Simulation summary

Formula; System; Theory; Remark; Result
Q³ α-cristobalite SiO2(101) surface (4.9 SiOH nm⁻²); "band of the skeletal bend at CH bonded to two C and Ru (mixed with the bend of CH bonded to two C and Ru; skeletal bend at Ru bonded to five C and two O; the higher in wavenumber of 2 such; one mode per cell) at the reacting site before the step O-Ru(C5H5)* + HCOOH → O-Ru(O2CH)* + CpH (earlier: RuCp2 binds at O-H and loses Cp as CpH), 1.6 nm² cell"; r2SCAN+rVV10; not checked against measurements; infrared intensity (per cell, field normal to the surface) 1.9 km/mol
ZnO (zinc monoxide); Te incorporated on the O sublattice, net spin 1 μB at charge +1 and 0 μB at charge 0; hybrid DFT (HSE06); -; "transition level above valence band (+1/0) 0.87 eV; transition level below conduction band (+1/0) 1.67 eV"
wurtzite Ga0.67Sc0.33N(0001) thin-film capacitor with its top and bottom Ta(110) electrodes shorted together; 8 cation planes thick, ordered alloy with zigzag chains of the rarer cation, bcc Ta strained to fit the film, single domain; r2SCAN+rVV10; "this method missed its lab check; the electrode is strained by up to 6.4%; an interface reacted; rough, as the potential in the film isn't linear; includes any change in the interface's bonding"; "change in the electron barrier on polarization switching (pointing away from the electrode minus toward it) 0.11 eV; effective screening length 0.004 Å"
In-Zn-O in the amorphous phase (In:Zn at. ratio 2:1); "O atom (bonded to 2 In and 2 Zn; 2.60 Å from the defect) at two interstitial H from a split H2 (charge 0; as one H on metal and a hydroxyl; the metals nearest to either H are Zn at 1.7 Å, In at 2.1 Å, In at 2.6 Å, In at 2.8 Å and In at 2.9 Å)"; HSE06 on r2SCAN geometries; "such values missed their lab check; a learned potential made the glass"; quadrupole coupling C_Q of ¹⁷O 1.19 MHz
solid Ga2(C2H6NO)2(Et)4 (C2H6NO has SMILES NCC[O-]); molecular crystal, space group P21/c, 2 formula units per primitive cell, hypothetical packing copied from the Al analogue; rev-vdW-DF2; -; "density 1.461 g/cm³; lattice constant along the unique axis 9.970 Å; lowest optical phonon wavenumber at Γ 32 cm-1"
cubic diamond (carbon); O on a lattice site paired with Ge on a lattice site, charge 0, Cs symmetry; DFT (r2SCAN); -; "mean distance from O to 2 C neighbours (for the defect's O) 1.408 Å; net spin moment 0 μB"
AlN (aluminium nitride); S incorporated on the N sublattice paired with Hf incorporated on the Al sublattice, charge +1, spin 1/2, about Cs symmetry, nucleus: Hf with 4 N at 2.03 to 2.40 Å and 1 S at 2.41 Å, part of the defect and with the most spin; hybrid DFT (HSE06); "hardly checked against measurements for such a metal; the orbital term is left out, and may be large; the isotropic part lacks core polarization"; "isotropic ¹⁷⁷Hf hyperfine coupling a -46.4 MHz; axial ¹⁷⁷Hf hyperfine coupling b (A∥ = a + 2b) -11.7 MHz"
clean Ru(10-10); ordered monolayer of the phosphonic acid C8H19O3P (R-PO(OH)2 → RPO3H* + ½ H2, R = octyl), 3.49 molecules per nm², 2 per cell; rev-vdW-DF2; -; "number of gauche bonds in the tails 0 per cell; mean number of bonds to the surface 2 per molecule; mean bond length from the molecule's O to the surface's Ru 2.10 Å"
isolated Ru adatom on Pd(111) at an A step (square microfacet); -; r2SCAN+rVV10; "this method missed its lab check on metal adatoms; the adatom is metastable, as it's lower once it enters or rearranges the surface; the slab's magnetism may be an artefact"; adsorption energy at the step's foot, from the free atom (negative if bound) -5.322 eV
activated complex for carbon diffusion into the aluminum-terminated (110) face of Al3Ti; 1.4 C atoms/nm², between its most stable site on the surface and that up to 2.15 Å deep; rev-vdW-DF2; -; "largest displacement of a host atom 0.67 Å; strain energy of the host lattice 0.94 eV"
bare rutile TiO2(110); ordered monolayer of the thiol C2H6S (R-SH → RS* + H*, R = ethyl, H* on a surface anion), 5.23 molecules per nm², 2 per cell; r2SCAN+rVV10 on rev-vdW-DF2 geometries; "this kind of calculation missed its lab check; sensitive to the slab's thickness; such changes were mostly too negative; not every molecule is bonded to the surface; protons moved, so the layer isn't quite the equation's product"; change in work function on coating (the step in the vacuum level, with no band bending) -0.18 eV
m-ZrO2 (space group P21/c) with substitutional Gd at 12.5% of cation sites and F at 6.25% of anion sites; stress-free, one quasi-random Zr28Gd4O60F4 cell; DFT-LDA; not checked against measurements; energy relative to the polar Pca21 phase -26.9 meV per formula unit